Computed values

Crystal, System, Theory, Mean length of the In atom's bonds to the host (in the sixth atomic layer) [Å], Mean length of the In atom's bonds to the host (in the ninth atomic layer) [Å], "Mean length of the In atom's bonds to the host (in the top atomic layer, without that site's H) [Å]"
"strained Si(001)-2x1:H (+3.0% in-plane, negative for compression)", "neutral In atom on Si's site, 2.51 nm² surface cell", r²SCAN+rVV10, 2.56, 2.55, 2.58